CaCu3Al2 (Cmcm) by DFT (r2SCAN) -> interband ε2 (3 eV) 11, interband ε2 (5 eV) 5.3
scandium(III) selenide (Sc2Se3) (C2/m) by r2SCAN shifted to the HSE06 gap -> refractive index at long wavelengths 2.83, electronic permittivity 8.00, refractive index at 589 nm 3.30, birefringence at long wavelengths 0.050, birefringence at 589 nm 0.093, onset of direct absorption at 1 per μm 2.37 eV
Ga3IrLa2 (Fmmm) by DFT (r2SCAN) -> width of hyperbolic range 0.00 eV, mean interband ε2 from 800 to 2500 nm 42
Na2PuGeS4 (P2/m) by r2SCAN shifted to the HSE06 gap -> refractive index at long wavelengths 2.85, electronic permittivity 8.13, refractive index at 589 nm 2.58, birefringence at long wavelengths 0.740, birefringence at 589 nm 0.282, onset of direct absorption at 1 per μm 1.05 eV
CCoPtSc2 (P4/mmm) by DFT (r2SCAN) -> net moment 0.25 μB/atom
BaBiCa2Na3Sb2 (Amm2) by r2SCAN+rVV10 shifted to the HSE06 gap -> refractive index at long wavelengths 3.02, electronic permittivity 9.10, refractive index at 589 nm 4.08, birefringence at long wavelengths 0.010, birefringence at 589 nm 0.398, onset of direct absorption at 1 per μm 1.73 eV
C16H14ClNO (P21) by r2SCAN + spin-orbit coupling -> valence spin splitting 0.00 meV, conduction spin splitting 0.00 meV
Ge2Pt2Th (P4/nmm) by DFT (r2SCAN) -> permittivity at 633 nm (ε1) 1.8, permittivity at 633 nm (ε2) 17
Ge2Nb2O7 (P21) by DFT (r2SCAN) -> nearest neighbours (Nb–O) 1.79 Å, nearest neighbours (Ge–O) 1.86 Å
Y8Pd2Zn (C2/m) by DFT (r2SCAN) -> nearest neighbours (Y–Pd) 2.77 Å, nearest neighbours (Y–Zn) 3.07 Å
Ge2NiPtTi2 (Pm) by r2SCAN + spin-orbit coupling -> valence spin splitting 0.00 meV, conduction spin splitting 8 meV, conduction spin splitting coefficient α 0.13 eV Å
CrKSe4Sn (Pm) by r2SCAN+rVV10 shifted to the HSE06 gap -> computed onset above band gap 0.50 eV, onset of direct absorption at 10 per μm 2.37 eV, direct absorption at 589 nm 4.9 per μm, efficiency of an ideal solar cell 0.5 μm thick by direct absorption 18.6 %
CoPd2S4 (Imma) by DFT (r2SCAN) -> reflectance (450 nm) 44 %, reflectance (550 nm) 51 %, reflectance (633 nm) 50 %, reflectance (650 nm) 50 %
O8Sr3Ti2V (P-3m1) by r2SCAN+U -> electron density of states mass 0.66 m_e, effective density of conduction states at 300 K 1.4e+19 per cm³, distance to the next conduction band of its spin 0.19 eV, hole mass 5.0 m_e, hole density of states mass 10 m_e, effective density of valence states at 300 K 7.9e+20 per cm³
Br4Cs2F2Rh (I4/mmm) by r2SCAN+rVV10 shifted to the HSE06 gap -> refractive index at 589 nm (across c) 2.24, refractive index at 589 nm (along c) 1.81
Br6K2V (C2/m) by r2SCAN+U+rVV10 shifted to the HSE06 gap -> refractive index at long wavelengths 2.20, electronic permittivity 4.82, refractive index at 589 nm 2.34, birefringence at long wavelengths 0.236, birefringence at 589 nm 0.728, onset of direct absorption at 1 per μm 1.67 eV